TiGeSi2O8 in P3m1, at 10 GPa; DFT-PBEsol; hole eff. mass (directional harmonic avg.): 1.803 mₑ
CaTiO3 in R-3; DFT-r2SCAN (remark: doubtful); hole eff. mass (directional harmonic avg.): 2.203 mₑ
Cu4Cl3Br in P3m1; PBE+SOC; hole eff. mass (directional harmonic avg.): 0.761 mₑ
InGa3O6 in Cm, +2.4% biaxial strain parallel to (100); vdW-DF-C09 (remark: doubtful); hole eff. mass (directional harmonic avg.): 0.562 mₑ
Sc3Ga2AlN6 in Cm, +0.8% biaxial strain parallel to (100); DFT-PBE; hole eff. mass (directional harmonic avg.): 0.824 mₑ; strain energy per atom: 1.545 meV atom⁻¹; mean in-plane normal stress in the tension-positive convention: 2.398 GPa
Mg2SnSiO6 in R3, -1.5% biaxial strain parallel to (0001); PBEsol+D3(BJ) (remark: doubtful); hole eff. mass (directional harmonic avg.): 1.947 mₑ
Mo4Se3S5 in Cm, -2.4% biaxial strain parallel to (100); r²SCAN+D3(BJ); hole eff. mass (directional harmonic avg.): 0.966 mₑ; strain energy per atom: 19.38 meV atom⁻¹; mean in-plane normal stress in the tension-positive convention: -6.911 GPa
Ag2GaAlO4 in Pc; DFT-PBEsol; hole eff. mass (directional harmonic avg.): 3.323 mₑ